rev-vdW-DF2//r²SCAN+rVV10 predicts that the reaction NH3(g) → NH2* + H* (dissociative adsorption; NH2 goes to the Ga atom and H to the N atom) at two bonded surface atoms (bare Ga and bare N) on clean GaN(10-10), strained by −3.0% in its plane (1.24 nm² cell) (remark: not checked against measurements) has an energy of adsorption before reaction, with negative values for bound states of -1.60 eV and an overall reaction energy, from the separated reactants to the product of -2.33 eV.
ωB97M-V without VV10//ωB97X-D3(BJ) predicts that gaseous TaF5(NHMe2) (name: (dimethylamine)pentafluorotantalum) has a μ of 5.40 D.
HSE06 + transition-state theory with a kT/h prefactor gives oxygen vacancy near the a-SiO₂/a-InGaZnO₄ interface (5.9 Å into the amorphous SiO2 from interface 2, total charge 0, reaction: Si-Si + H2 → Si-H + H-Si) (remark: one path at one site in one model; may include a change elsewhere in the stack; not checked against measurements) a log₁₀ of the forward reaction rate (s⁻¹) including zero-point energy at 125 °C of -20.1, a log₁₀ of the forward reaction rate (s⁻¹) including zero-point energy at 400 °C of -6.4, a log10 k_−1 (k_−1 in s⁻¹, reverse step, ZPE-corrected) at 125 °C of -11.7 and a log10 k_−1 (k_−1 in s⁻¹, reverse step, ZPE-corrected) at 400 °C of -1.4.
HISS predicts that interstitial O in amorphous In-Zn oxide (In:Zn = 1:1) (at a site where it rests at charge 0 as a peroxide ion, with O bonded to Zn at 1.97 Å, In at 2.33 Å, In at 2.40 Å, and O bonded to In at 2.17 Å, Zn at 2.35 Å, In at 2.38 Å, Fermi level at the conduction band minimum, against ½O2) (remark: a learned potential made the glass; not checked against measurements, and a related check on crystals missed; a single hole may be bound too weakly; one site in one model) has a formation energy in charge state -1 of 0.38 eV.
r²SCAN with semicore states gives the 24 Zn atoms in amorphous In-Ga-Zn-O (In:Ga:Zn = 3:1:2) (pristine structure from quench run 3) (remark: such values missed their lab check; a learned potential made the glass) an average magnitude of the ⁶⁷Zn quadrupole coupling constant C_Q over all Zn atoms of 24.9 MHz, an average absolute ⁶⁷Zn NQCC (C_Q) across the 18 sites bonded to 4 O atoms of 25.1 MHz and an average absolute ⁶⁷Zn NQCC (C_Q) across the 5 sites bonded to 5 O atoms of 19.7 MHz.
PBE0-D3(BJ) predicts that the gas-phase reaction Ru(dmbd)(CO)3 → Ru(CO)3 + dmbd (dmbd: 2,3-dimethylbutadiene) (remark: not checked against measurements) has an enthalpy of bond dissociation at 298 K of 277.6 kJ/mol and a ΔS of reaction at T = 298 K and p = 1 bar of 202 J/(mol K).
r²SCAN+rVV10 predicts that H₂O/α-cristobalite SiO₂(101), single-silanol density 4.9 nm⁻² (undissociated, 0.61 molecules/nm²) has an E_def,surf of 0.24 eV, a deformation energy of the adsorbate of 0.01 eV, an interaction energy of the strained adsorbate and surface in the distortion/interaction analysis of -0.99 eV, a nonlocal vdW term of the adsorption energy of -0.07 eV, a change in zero-point vibrational energy on adsorption of 0.10 eV and a highest adsorbate harmonic frequency of 3852 cm⁻¹.
r²SCAN+rVV10 predicts that a Cl atom (bonded to Si, and to Ti of the surface; Cl-Si 2.45 Å, Cl-surface Ti 2.42 Å; one of 2 alike) of intact adsorbed Si2Cl6 on bare C54-TiSi2(001) (coverage 0.64 per nm²) (remark: the thin slab distorts; the surface is metastable, as it has a lower form; partly dissociated, with a bond stretched by over 18%; at best metastable, as a reacted form is lower; a bond of the surface opens) has a Δz above the uppermost heavy atom of the adsorbate-free surface of 2.3 angstrom.
scalar-relativistic MP2 predicts that the isolated neutral Ba–Tl diatomic system (lowest electronic state found, relative to the separated-atom limit) (remark: not checked against measurements; lacks spin-orbit coupling, which matters here) has an interaction energy at a separation of 2 Å of 9.503 eV, an interaction energy at a separation of 2.2 Å of 4.712 eV, an interaction energy at a separation of 2.4 Å of 2.061 eV, an interaction energy at a separation of 2.6 Å of 0.673 eV and an interaction energy at a separation of 2.8 Å of 0.004 eV.
ωB97M-V/SMD//B3LYP-D4 predicts that the transition state in the aqueous oxidation of the Ge-Si bond of GeH2(SiH3)-SiH3 (a cluster model of SiGe) by Cl2 (3 further explicit waters, etchant at 1 mol/L, one-step oxidation; at this point: Ge-Cl forms, Si-Cl forms, Ge-Si breaks and Cl-Cl breaks) has a Ge–Si(leaving group) Wiberg bond index of 0.74, a net atomic charge of the germanium centre from intrinsic atomic orbitals of 0.09 e, an IAO atomic charge on the departing Si atom of 0.52 e and a bond order (Wiberg) of the nascent Ge–Cl bond of 0.23.
r²SCAN+rVV10 predicts that SiMe3(NHSiMe3) adsorbed on bare Ru(0001) (undissociated, 0.99 molecules/nm²) (remark: at best metastable, as a reacted form is lower in r2SCAN+rVV10) has an E_def,surf of 0.05 eV, a deformation energy of the adsorbate of 0.18 eV, an interaction energy of the strained adsorbate and surface in the distortion/interaction analysis of -1.26 eV and a nonlocal vdW term of the adsorption energy of -0.79 eV.
ωB97M-V/SMD//B3LYP-D4 gives aqueous Si-H bond oxidation with AcOOH as the oxidant in the Si(GeH₃)₃-H cluster used to model SiGe (oxidation by a one-step mechanism, 1 mol dm⁻³ etchant, 3 explicit water molecules added) (remark: this method missed its lab check; B3LYP-D4 and ωB97M-V disagree, so the saddle may be misplaced; probably too high, as this functional overestimates saddles with a long O-O bond) a gas-phase electronic component of the free-energy barrier at 25 °C of 115.1 kJ/mol, a solvation part of ΔG_act (continuum model, T = 25 °C) of -22.0 kJ/mol, a zero-point correction to the Gibbs free energy barrier at 25 °C of -4.3 kJ/mol, a thermal enthalpy term ΔH‡_therm of the Gibbs energy of activation at 25 °C of 2.5 kJ/mol and an entropy term (-TΔS) of the free energy barrier at 25 °C of 49.8 kJ/mol.
PBE0-D3(BJ)//ωB97X-D3(BJ) predicts that the gas-phase dissociative electron attachment e⁻ + Ti(allyl)Cl3 → TiCl3 + allyl⁻ (remark: not checked against measurements) has a 0 K thermochemical threshold energy of 1.32 eV.
r²SCAN on r²SCAN+rVV10 geometries predicts that the reaction Si-N + HF → Si-F + H-N of one molecule with one Si-N bond in amorphous SiBCN with 8% H (modelled as Si28B24N54C8H10) (at one 1.74 Å bond picked as typical, with the attacked Si bonded to 4 N, and the leaving N to 1 B and 2 Si at angles of 116° and 121° to the bond) (remark: not checked against measurements; the glass is a bond-switching model; other bonds change too; this glass's gap and easiest reactions may be those of defects) has an energy of the unreacted molecule adjacent to the bond vs. the isolated molecule and guest-free glass of 0.28 eV.
DD-PBE0 on HSE06 geometries predicts that a Cl_C center in C (space group Fd3̄m) (charge 0, spin 3/2, about C2v symmetry, nucleus: C with 3 C at 1.47 to 1.51 Å and 1 Cl at 1.73 Å, 3.03 Å from the atom with the most spin, mean of 2 alike) (remark: the ground state is unsure) has a ¹³C Fermi contact term a of 44.3 MHz, a ¹³C anisotropic hyperfine parameter b (A∥ = a + 2b) of 11.5 MHz and a local spin population from Voronoi analysis of 0.285 electrons.
PBE0-D3(BJ)//ωB97X-D3(BJ) gives the gas-phase dissociative ionization e⁻ + ScCl2(NHMe) → ScCl(NHMe)⁺ + Cl + 2 e⁻ (remark: not checked against measurements) a 0 K thermochemical threshold energy of 11.48 eV.
transition-state theory on r²SCAN+rVV10 gives bis(ethylcyclopentadienyl)ruthenium adsorbed on a full inhibitor layer of CF3COOH (bound by CF3COOH → C2O2F3* + ½ H2; 6.1 per nm²), less one molecule per cell, on bare (111) face of copper (1.48 nm² supercell, gas pressure 10 Pa) (remark: not checked against measurements; the adsorbed precursor is ionized, so this holds only at about one per cell; with estimated vibrations) a log₁₀ of the equilibrium fractional surface coverage of the undissociated molecule at 250 °C, reactions excluded of -4.5.
hybrid DFT (HSE06) predicts that V_O + 1H defect complex in a-InGaZnO₄ (270 K/ps quench) (mean over sites, EF = Ec, versus ½O₂ and ½H₂) (remark: a learned potential made the glass; not checked against measurements) has a formation energy in charge state +1 of 3.13 eV.
ωB97X-D3(BJ) gives gaseous Ga(Me-amd)⁺ (doublet, cation of: (N,N'-dimethylacetamidinato)gallium) a q_Hirshfeld(Ga) of 0.69 e, a Hirshfeld charge on the N,N'-dimethylacetamidinato ligand of 0.30 e, a Hirshfeld spin density on Ga of 0.73 and a Hirshfeld spin population on the N,N'-dimethylacetamidinato ligand of 0.28.
HSE06 on r²SCAN+rVV10 geometries gives polar orthorhombic (Pca21) HfO₂ with Si on 6.25% of the cation sites (epitaxially strained to the (001) plane of the polar phase at +1% biaxial strain, in its own lowest-energy orientation, single Hf₃₀Si₂O₆₄ SQS) (remark: not checked against measurements) a calculated VBM–CBM gap (counting any defect levels) of 6.1 eV.
PBEsol on HSE06 geometries predicts that the (N_O + Hᵢ) complex in monoclinic Ga₂O₃ (charge +1, spin 1/2, on the O site with 3 Ga at a mean 1.87 Å, about C1 symmetry, nucleus: Ga with 3 O at 1.83 to 1.87 Å and 1 N at 1.89 Å, 1.89 Å from the atom with the most spin) (remark: this charge is never the stable one; the isotropic part lacks core polarization) has an isotropic hyperfine parameter a(⁶⁹Ga) of -110 MHz and a ⁶⁹Ga anisotropic hyperfine parameter b (A∥ = a + 2b) of 2.64 MHz.
B3LYP-D4/C-PCM predicts that the first transition state in the aqueous cleavage of the Ge-Si bond of Ge(SiH3)(OH)2-SiH3 (a cluster model of SiGe) by OH⁻ (3 further explicit waters, etchant at 1 mol/L, associative path; at this point: Ge-O forms and H transfer) has a r(Ge–Si_leaving) of 2.387 angstrom, a magnitude of the imaginary vibrational frequency of 846 cm⁻¹, an interatomic distance r(Ge-O) for the developing bond of 2.638 angstrom and an angle between the forming bond and the leaving-group bond of 74 deg.
harmonic transition-state theory on r²SCAN+rVV10//rev-vdW-DF2 gives hydrogenation of the surface acac ligand to Hacac* by NH₃*, leaving NH₂*, on Co(0001) (Hacac: acetylacetone (enol), acac: acetylacetonate) (remark: the same calculation in rev-vdW-DF2 missed its lab check on barriers) a log10 of the forward rate constant in s⁻¹ at 200 °C, per site at unit coverages of 0.2, a log10 of the forward rate constant in s⁻¹ at 300 °C, per site at unit coverages of 2.3, a log10 of the forward rate constant in s⁻¹ at 400 °C, per site at unit coverages of 3.8 and a log₁₀(k_−1/s⁻¹), reverse step, per site with θ = 1 for each reacting adsorbate, T = 300 °C of 9.4.
r²SCAN + harmonic transition-state theory gives oxygen vacancy near the a-HfO₂/a-InGaZn₄O₇ interface (1.8 Å into the amorphous HfO2 from interface 2, total charge +2, reaction: H in the O vacancy + H on a nearby anion → the vacancy + H2) (remark: one path at one site in one model; only H's modes are counted; no tunnelling; not checked against measurements) a forward kinetic isotope effect, kH/kD, at 125 °C of 3.0 and a forward kinetic isotope effect, kH/kD, at 400 °C of 2.2.